First-principles data

ZnTa2O6 in P42/mnm was studied in Boltzmann equation in r2SCAN, where its r2SCAN coherence fraction κC/(κP + κC) at 300 K equals 15.06 %, its κL,max/κL,min at 300 K (r2SCAN, BTE) equals 1.14, its worst-direction phonon thermal conductivity kph at 300 K (Boltzmann transport, r2SCAN) equals 4.15 W/(m·K), its mode-averaged phonon linewidth normalized by frequency at 300 K with the r2SCAN meta-GGA equals 4.2 % and its average lattice thermal conductivity at 300 K from the Boltzmann transport equation with r2SCAN equals 4.53 W/(m·K).

Within Boltzmann equation in r2SCAN, M-type GdTaO4 in C2/c is found to have a r2SCAN coherence fraction κC/(κP + κC) at 300 K of 6.80 % and a mode-averaged phonon linewidth normalized by frequency at 300 K with the r2SCAN meta-GGA of 2.2 %.

Cu2ZnSiTeSe3 in Cm was studied in Boltzmann equation in r2SCAN, where its r2SCAN coherence fraction κC/(κP + κC) at 300 K equals 2.02 %, its κL,max/κL,min at 300 K (r2SCAN, BTE) equals 1.08, its worst-direction phonon thermal conductivity kph at 300 K (Boltzmann transport, r2SCAN) equals 5.09 W/(m·K), its mode-averaged phonon linewidth normalized by frequency at 300 K with the r2SCAN meta-GGA equals 2.1 % and its average lattice thermal conductivity at 300 K from the Boltzmann transport equation with r2SCAN equals 5.25 W/(m·K).

Within Boltzmann equation in r2SCAN, HgBeTe2 in I-42d is found to have a r2SCAN coherence fraction κC/(κP + κC) at 300 K of 5.26 %, a κL,max/κL,min at 300 K (r2SCAN, BTE) of 1.10, a worst-direction phonon thermal conductivity kph at 300 K (Boltzmann transport, r2SCAN) of 1.56 W/(m·K), a mode-averaged phonon linewidth normalized by frequency at 300 K with the r2SCAN meta-GGA of 2.5 % and an average lattice thermal conductivity at 300 K from the Boltzmann transport equation with r2SCAN of 1.66 W/(m·K).